crystal, space group, case, functional, average nearest-neighbor distance ⟨d_NN⟩ [angstrom], vertical distance between the film's topmost and bottommost nuclei [angstrom], shortest interatomic contact [angstrom]
tetragonal PtIr3, I4/mmm, "(100) surface, 5.8 Å thick", r2SCAN, 2.660, 3.795, 2.643
PdNiSb, F-43m, "(110) surface, 4.1 Å film", r2SCAN, 2.486, 2.072, 2.477
monoclinic Al2In3NP4, Cm, "(010) surface, 3.9 Å thick", HSE06, 2.177, 3.095, 1.790
tetragonal AlIn2As2Sb, I-4m2, "(100) surface, 10.8 Å thick", HSE06, 2.581, 9.574, 2.428